LaGdNiAu (space group Amm2) was studied in r²SCAN, where its net magnetic moment equals 1.91 μB/atom.